The reaction AsH3 → AsH2* + H* (with the H going to the surface's O, opening one of the surface's Si-O bonds) on SiO2 (amorphous, dried, strained exposed Si, 1.4 free OH/nm²) (in-plane cell area 1.45 nm², pressure of the gas 10 Pa) was studied in transition-state theory on r2SCAN+rVV10 (remark: this method missed its lab check on sticking probabilities; one patch of a glass that a learned potential made; the slab has a lower form), where its lg(r_net / s⁻¹) per site, competing pathways excluded, T = 150 °C equals -7.1, its lg(r_net / s⁻¹) per site, competing pathways excluded, T = 250 °C equals -5.5, its lg(r_net / s⁻¹) per site, competing pathways excluded, T = 350 °C equals -4.4 and its lg(r_net / s⁻¹) per site, competing pathways excluded, T = 450 °C equals -3.8.
Within harmonic transition-state theory on rev-vdW-DF2, the surface reaction cyclo[C(C(CH2)2)CH(O)CHC(C)CHCH](a) → cyclo[C(C(CH)(CH2))CH(O)CHC(C)CHCH](a) + H(a) on the Ru(0001) facet (remark: this method missed its lab check on barriers) is found to have a base-10 logarithm of the forward reaction rate constant in s⁻¹ at 200 °C of 4.8, a base-10 logarithm of the forward reaction rate constant in s⁻¹ at 300 °C of 6.3, a base-10 logarithm of the forward reaction rate constant in s⁻¹ at 400 °C of 7.4 and a log10 kb (s⁻¹ per site, unit coverages) at 300 °C of 6.9.
Within hybrid DFT (HSE06), a complex of an O interstitial defect and Pt on a lattice site in c-silicon (charge +1, spin 1/2, about Cs symmetry, nucleus: Si with 3 Si at 2.36 to 2.39 Å and 1 Pt at 2.37 Å, 2.37 Å from the atom with the most spin, mean of 2 alike) (remark: probably depends on the cell's size; the isotropic part lacks core polarization) is found to have a ²⁹Si principal hyperfine coupling constant (smallest in magnitude) of -2.39 MHz, a median-magnitude eigenvalue of A(²⁹Si) of -3.65 MHz and a silicon-29 hyperfine interaction along the principal axis of strongest coupling of -31.2 MHz.
A complex of an In monovacancy and a Hf substitutional on In in IGZO (InGaZnO4) (P2/m) (Ga and Zn ordered in rows, charge -1, spin 1/2, on the In site with 6 O at a mean 2.19 Å and the In site with 6 O at a mean 2.19 Å, about C1 symmetry, nucleus: In with 6 O at 2.14 to 2.22 Å, 5.07 Å from the atom with the most spin) was studied in DD-PBE0 on HSE06 geometries, where its local spin population from Voronoi analysis equals 0.000 electrons.
The reaction CH3O3S* → CH3O2S* + O* at a full inhibitor layer of methanesulfonic acid (bound by MeSO3H → CH3SO3* + ½ H2; 5.4 per nm²) on bare Cu(111) (1.48 nm² cell) was studied in RPBE//r2SCAN+rVV10 (remark: r2SCAN+rVV10 missed its lab check on layers' densities and losses; other bonds change too; the initial surface has a lower form; the products may lie far above their lowest places), where its ΔEr (products adsorbed on the surface) equals 1.17 eV.
A complex of Sn on a lattice site and C on a lattice site in germanium-I (at the experimental lattice parameters, charge state 0) was studied in DFT (r2SCAN), where its mean QTAIM charge q(Ge) of 3 atoms 2.6 Å from the centre of the defect equals 0.34 e, its mean QTAIM charge q(Ge) of 3 atoms 3.3 Å from the centre of the defect equals -0.10 e, its mean QTAIM charge q(Ge) of 5 atoms 4.0 Å from the centre of the defect equals -0.01 e, its mean QTAIM charge q(Ge) of 2 atoms 4.3 Å from the centre of the defect equals 0.00 e and its mean QTAIM charge q(Ge) of 3 atoms 4.8 Å from the centre of the defect equals -0.01 e.
Hf on a lattice site in cubic diamond (carbon) (total magnetic moment 0 μB for q = 0 and 1 μB for q = -1) was studied in DD-r2SCAN + one-dimensional multiphonon theory with HSE06 coupling (remark: the carrier changes its orbital on the way; from an extrapolated curve; such values missed their lab check badly, and real capture can be far faster), where its σn(T = 300 K) for direct multiphonon capture of an electron at a defect of charge 0 equals 1.6e-15 cm².
Within LAK on r2SCAN geometries, an O atom (bonded to 1 In, 1 Ga and 1 Zn; 2.98 Å from the defect) at an O vacancy holding one H (charge +1; as H on metal; the missing O was bonded to 1 In, 1 Ga and 2 Zn; nearest metals Zn at 2.0 Å, Zn at 2.0 Å, Ga at 2.2 Å, In at 2.9 Å and Zn at 3.1 Å) in amorphous In-Ga-Zn-O (In:Ga:Zn = 2:1:2) (remark: such values missed their lab check; a learned potential made the glass; includes a lasting rearrangement of the glass) is found to have a ¹⁷O quadrupole coupling constant (C_Q) of 4.67 MHz.
Within transition-state theory on optB88-vdW//r2SCAN+rVV10, the reaction [C6H5N]H* + MoCl5 → [C6H5N]MoCl4* + HCl at a full inhibitor layer of aniline (bound by aniline → C6H6N* + H*; 1.7 per nm²), less one molecule per cell, on bare amorphous HfO2 (1.19 nm² cell, gas at 10 Pa) (remark: not checked against measurements; an upper limit; one patch of a glass that a learned potential made; other bonds change too; the reference layer relaxed to a lower form; with estimated vibrations) is found to have an Arrhenius activation energy for product desorption into the gas phase at 400 °C of 0.88 eV and a log10[k_des(product) (s⁻¹)] at 400 °C of 7.9.
the step in which adsorbed CHC and adsorbed O react to give adsorbed C2 and adsorbed OH on Mo(321) was studied in harmonic transition-state theory on rev-vdW-DF2 (remark: this method missed its lab check on barriers), where its log10 of the forward reaction rate per site in s⁻¹ at unit coverages and 200 °C equals -2.4, its log10 of the forward reaction rate per site in s⁻¹ at unit coverages and 300 °C equals 0.2, its log10 of the forward reaction rate per site in s⁻¹ at unit coverages and 400 °C equals 2.1 and its log10 kb (s⁻¹ per site, unit coverages) at 300 °C equals 4.8.